DFT results

Compound	Symmetry	Case	Functional	Remark	Result
NbSb2	C2/m	-	RPBE	doubtful: it includes the strain energy of another functional's geometry	formation energy from the elements -0.22 eV per atom
Ba2SrSn3O9	P-3m1	-	DFT (PBE)	-	energy relative to the composition-weighted average of BaSnO3 and SrSnO3 in their Pm-3m forms 1.791 meV atom⁻¹
ordered Na0.75Li1.25Se	#215	-	DFT (PBE)	doubtful: the cell and its end members may not have kept one structure	energy relative to the composition-weighted average of Li2Se and Na2Se in their Fm-3m forms 54.62 meV atom⁻¹
Si2CN4	Aea2	-	HSE06@PBE	-	calculated maximum gap around the Fermi energy 5.801 eV; calculated occupied-unoccupied gap 5.801 eV
Pd4SnPbGe2	Cc	-	DFT (PBE)	-	N(E) within ~0.4 eV of E_F 0.289 states/eV per atom
tellurium (Te)	-	(0001)-oriented film, roughly 14 angstroms thick	DFT (PBE)	-	WF 4.62 eV
Hf2TiCN2	#164	-	PET-OMat-S (machine-learned potential)	-	formation energy from the elements -1.53 eV per atom
Ba2CaHfZr2O9	#38	-	DFT (PBE)	-	mean nearest-neighbour (NN) distance of zirconium for a coordination number of 6 2.110 Å